First-principles data

Formula  Case  Theory  Remark  Result
Ta hopping along the coincidence-site interface of Cu(111) with Si-terminated cubic 3C-SiC(111)  surface cell ratio 13:9, misorientation 13.9°, ε1 = -1.4% and ε2 = -1.4% in SiC  RPBE  the same calculation in r2SCAN missed its lab check; an idealized interface  migration barrier of the pair of substitutional Ta and a vacancy on Cu sites (along [-101]) 1.96 eV; migration barrier of the pair of substitutional Ta and a vacancy on Cu sites (along [1-21]) 1.96 eV
F at the Σ5 (001) twist GB in fcc Cu  areal solute density 1/0.64 nm⁻²  PBEsol  only its sign in r2SCAN was checked against measurements  Rice-Wang change in the work of separation per solute atom (negative if embrittling) (solute at its most stable site on either fracture surface) -1.92 eV
gaseous In(CH3)2Br  -  ωB97X-D3(BJ)  -  dipole moment 3.80 D
short-circuited W(110)/wurtzite AlN(0001)/W(110) capacitor  8 cation planes thick, bcc W strained to fit the film, abrupt single-domain model, polarized from bottom to top, with one N vacancy in the layer of cation plane 3 from the bottom, one per 42 Å², neutral cell  r2SCAN+rVV10  not checked against measurements  distance from the emptied site to the nearest N (after relaxation) 3.00 Å; distance from the emptied site to the nearest Al (after relaxation) 1.89 Å
clean Ru(0001)  gain peak (mostly the antisymmetric C-H stretch of CH3 bonded to C) in the infrared difference spectrum (after less before, reacting groups only, field normal to the surface, 20 cm-1 line width) of the step Cu(acac)2 → Cu(acac)* + acac*, in-plane cell area of 1.0 nm²  r2SCAN+rVV10  not checked against measurements; the product may have lower forms  infrared intensity gained (per cell, as that of one line of the same height) 2.2 km/mol
reactant complex of the gas-phase abstraction Pt(acac)2 + CH3 → Pt(CH3C(O)CHC(CH2)O)(acac) + CH4  doublet; acac: acetylacetonate  ωB97X-D3(BJ)  -  entropy at 298 K and 1 bar relative to the separated reactants -76.3 J/(mol K); total Hirshfeld charge on the first reactant's atoms 0.02 e; net spin population on the first reactant's atoms 0.02
clean germanium (001) surface with a 2×1 reconstruction  reaction Si3H8(g) → SiH(SiH3)2* + H* (dissociative adsorption; SiH(SiH3)2 goes to the Sn atom and H to the Ge atom) at the two atoms of one dimer (bare Ge and bare Sn), A = 2.56 nm² per surface cell  r2SCAN+rVV10  the saddle covers only part of the step  Si-Sn distance at the transition state (a bond that the reaction forms) 3.34 Å; H-Ge distance at the transition state (a bond that the reaction forms) 1.61 Å; Si-H distance at the transition state (a bond that the reaction breaks) 1.99 Å; lower bound on the transition state's imaginary frequency 245 cm-1
melt-quenched amorphous InGaZnO4 (quench rate 270 K/ps)  Zn atom (bonded to 5 O; 3.38 Å from the defect) at an O vacancy holding one H (charge -1; as H on metal; the missing O was bonded to 1 In, 1 Ga and 2 Zn; nearest metals Ga at 1.7 Å, Zn at 1.9 Å, In at 2.1 Å, Zn at 2.2 Å and Zn at 3.4 Å)  r2SCAN  such values missed their lab check; a learned potential made the glass; metals trap two of the electrons, and in HSE06 such forms are almost never as stable as charge +1; the sign means little, as η is near 1  quadrupole coupling C_Q of ⁶⁷Zn -16.3 MHz; field-gradient asymmetry η 0.90